Computed values

With HSE, we obtain for Cu2HgSiSeS2Te (space group Cm) (+1% uniaxial strain along [001]) a longest S–X distance (X = first-shell neighbor) of 2.347 Å and a mean ε_trans of -0.334 %.
Calculations on KInS2 (space group Pna21) (+2% biaxial strain in the (100) plane) with r²SCAN yield a longest S–X distance (X = first-shell neighbor) of 2.507 Å and a lattice strain perpendicular to the (100) planes of -1.593 %.
Calculations on PS3F (space group Pc) (+3.6% biaxial strain in the (100) plane) with HSE06+D3 yield a longest S–X distance (X = first-shell neighbor) of 2.117 Å.
Calculations on ordered PbS0.4Se0.4Te0.2 (space group C2/m) (-0.75% uniaxial strain along [010]) with HSE yield a longest S–X distance (X = first-shell neighbor) of 3.108 Å and a mean ε_trans of 0.057 %.
With HSE06+D3, we obtain for arsenic(II) sulfide (space group C2/c) (at 3 GPa) a longest S–X distance (X = first-shell neighbor) of 2.227 Å and a volumetric change of -18.59 %.
Calculations on ZrSn2S4Se2 (space group C2/m) (+3% biaxial strain in the (001) plane) with HSE06+D3 yield a longest S–X distance (X = first-shell neighbor) of 2.622 Å and a lattice strain perpendicular to the (001) planes of -2.029 %.
With r²SCAN, we obtain for RbCr5S8 (space group C2/m) (+1.5% biaxial strain in the (001) plane) a longest S–X distance (X = first-shell neighbor) of 2.551 Å and a lattice strain perpendicular to the (001) planes of -0.979 %.
With r²SCAN+D3(BJ), we obtain for NbW2S3Te3 (space group Cm) (+2.4% biaxial strain in the (100) plane) a longest S–X distance (X = first-shell neighbor) of 2.466 Å and a lattice strain perpendicular to the (100) planes of -2.346 %.
With r²SCAN, we obtain for Ba6Se4S (space group C2/m) (-1% biaxial strain in the (100) plane) a longest S–X distance (X = first-shell neighbor) of 3.240 Å and a lattice strain perpendicular to the (100) planes of 0.831 %.
With r²SCAN+rVV10, we obtain for C12H4I4Se2S4 (space group P-1) (at 2 GPa) a longest S–X distance (X = first-shell neighbor) of 1.717 Å and a volumetric change of -8.547 %.
With HSE, we obtain for Rb2SrSn2S4 (space group C2/m) (+1% biaxial strain in the (001) plane) a longest S–X distance (X = first-shell neighbor) of 3.296 Å and a lattice strain perpendicular to the (001) planes of -0.506 %.
Calculations on Ba2ZnS3 (space group Pnma) (+1.6% biaxial strain in the (001) plane) with HSE yield a longest S–X distance (X = first-shell neighbor) of 2.476 Å and a lattice strain perpendicular to the (001) planes of -1.171 %.
Calculations on ordered MoReS0.5Se3.5 (space group Cm) (+1.6% uniaxial strain along [001]) with r²SCAN+D3(BJ) yield a longest S–X distance (X = first-shell neighbor) of 2.386 Å and a mean ε_trans of -0.423 %.
With HSE06+D3, we obtain for dimorphite (tetraarsenic trisulfide) (at 2 GPa) a longest S–X distance (X = first-shell neighbor) of 2.237 Å and a volumetric change of -16.97 %.
Calculations on TiSOCl6 (space group P-1) (-2% biaxial strain in the (001) plane) with r²SCAN+D3(BJ) yield a longest S–X distance (X = first-shell neighbor) of 1.460 Å and a lattice strain perpendicular to the (001) planes of 1.699 %.
Calculations on C6H5N3OS (space group P21) (at 6 GPa) with r²SCAN+D3(BJ) yield a longest S–X distance (X = first-shell neighbor) of 1.708 Å and a volumetric change of -18.61 %.
With r²SCAN, we obtain for ordered Zn0.4Cd0.6Se0.1S0.1Te0.8 (space group P1) (-1% biaxial strain in the (001) plane) a longest S–X distance (X = first-shell neighbor) of 2.590 Å and a lattice strain perpendicular to the (001) planes of 1.076 %.
With HSE06+D3, we obtain for elemental sulfur (space group P21/c) (at 1.5 GPa) a longest S–X distance (X = first-shell neighbor) of 2.051 Å and a volumetric change of -14.52 %.
Calculations on C3H3BrN2S3 (space group P21/m) (-1.5% biaxial strain in the (001) plane) with r²SCAN+D3(BJ) yield a longest S–X distance (X = first-shell neighbor) of 1.801 Å.
With r²SCAN, we obtain for Cu2SO3 (space group P21/c) (-1.6% biaxial strain in the (010) plane) a longest S–X distance (X = first-shell neighbor) of 1.540 Å and a lattice strain perpendicular to the (010) planes of 1.489 %.
With HSE, we obtain for Zn6S2Te3Se (space group P1) (at 2 GPa) a longest S–X distance (X = first-shell neighbor) of 2.382 Å and a volumetric change of -3.177 %.
Calculations on ordered In0.5Ga0.5S0.25Se0.75 (space group Pm) (-1.2% biaxial strain in the (001) plane) with HSE06+D3 yield a longest S–X distance (X = first-shell neighbor) of 2.542 Å.
With HSE06+D3, we obtain for C8H6N2O2S4 (space group P-1) (at 1 GPa) a longest S–X distance (X = first-shell neighbor) of 1.739 Å and a volumetric change of -7.123 %.
With r²SCAN, we obtain for La4As2SSe2 (space group C2/m) (-2% uniaxial strain along [010]) a longest S–X distance (X = first-shell neighbor) of 2.819 Å and a mean ε_trans of 0.425 %.
Calculations on Pb2CdSn3S6 (space group C2/m) (-3% uniaxial strain along [100]) with GGA-PBEsol yield a longest S–X distance (X = first-shell neighbor) of 3.121 Å and a mean ε_trans of 0.733 %.
Calculations on C16H10HgN4S4 (space group C2) (at 2 GPa) with HSE06+D3 yield a longest S–X distance (X = first-shell neighbor) of 1.718 Å and a volumetric change of -13.06 %.
With r²SCAN, we obtain for Cd2Mn2SSe3 (space group P1) a longest S–X distance (X = first-shell neighbor) of 2.559 Å.
Calculations on BaCu2TiS4 (space group I222) with HSE yield a longest S–X distance (X = first-shell neighbor) of 2.268 Å.
Calculations on ordered ZnS0.5Se0.5 (space group Cm) (+0.5% uniaxial strain along [100]) with r²SCAN yield a longest S–X distance (X = first-shell neighbor) of 2.365 Å and a mean ε_trans of -0.148 %.
With r²SCAN+D3(BJ), we obtain for NbSn2Se2S4 (space group C2/m) (-0.75% biaxial strain in the (001) plane) a longest S–X distance (X = first-shell neighbor) of 2.639 Å and a lattice strain perpendicular to the (001) planes of 0.360 %.
With r²SCAN, we obtain for Zr3In2S6 (space group C2/m) (-2.25% biaxial strain in the (010) plane) a longest S–X distance (X = first-shell neighbor) of 2.603 Å and a lattice strain perpendicular to the (010) planes of 0.925 %.
With HSE, we obtain for Ir2Sn2SeS (space group Pc) (-1.2% biaxial strain in the (010) plane) a longest S–X distance (X = first-shell neighbor) of 2.636 Å and a lattice strain perpendicular to the (010) planes of 0.669 %.